Computed values

With r²SCAN+U shifted to the HSE06 gap, we obtain for TaNiLi4O6 in C2, monoclinic a refractive index at long wavelengths of 2.10, an electronic permittivity of 4.41, a refractive index at 589 nm of 2.23, a birefringence at long wavelengths of 0.241, a birefringence at 589 nm of 0.294 and an onset of direct absorption at 1 per μm of 2.44 eV.